DFT results

the reaction Al(hfac)I2* → AlI2* + hfac* on Al-terminated θ-CuAl2(001) (hfac: hexafluoroacetylacetonate) was studied in rev-vdW-DF2, where its r(Al···O) of the scissile bond in the transition structure equals 3.25 Å, its absolute value of the transition-state imaginary frequency, frozen slab equals 15 cm-1, its net Bader charge of the adsorbate at the transition state equals -3.20 e and its zero-point energy correction to the forward activation energy equals -0.02 eV.
Within rev-vdW-DF2, the decomposition of adsorbed Al(acac) to adsorbed Al and adsorbed acac on the (211) surface of rhodium (acac: acetylacetonate) is found to have a r(Al···O) of the scissile bond in the transition structure of 2.43 Å, an absolute value of the transition-state imaginary frequency, frozen slab of 65 cm-1, a net Bader charge of the adsorbate at the transition state of 0.86 e and a zero-point energy correction to the forward activation energy of -0.02 eV.
Within rev-vdW-DF2, Al(acac)Cl2* → AlCl2* + acac* on the Al/Co-terminated CoAl(110) surface (acac: acetylacetonate) is found to have a r(Al···O) of the scissile bond in the transition structure of 2.21 Å, an absolute value of the transition-state imaginary frequency, frozen slab of 88 cm-1, a net Bader charge of the adsorbate at the transition state of -1.51 e and a zero-point energy correction to the forward activation energy of -0.04 eV.
AlH(acac)* → AlH* + acac* on Cu(111) (acac: acetylacetonate) was studied in rev-vdW-DF2, where its r(Al···O) of the scissile bond in the transition structure equals 3.46 Å, its absolute value of the transition-state imaginary frequency, frozen slab equals 39 cm-1, its net Bader charge of the adsorbate at the transition state equals 0.16 e and its zero-point energy correction to the forward activation energy equals -0.07 eV.